First-principles data

1. stannite Cu<sub>2</sub>HgSiTe<sub>4</sub>(001) slab: r2SCAN+rVV10 ionization potential (IP) 4.77 eV
2. SrTh<sub>2</sub>N<sub>3</sub>F (R-3m): r2SCAN+rVV10 mass density 8.56 g/cc, formation energy with respect to competing phases 24 meV per atom, cohesive energy 6.57 eV atom⁻¹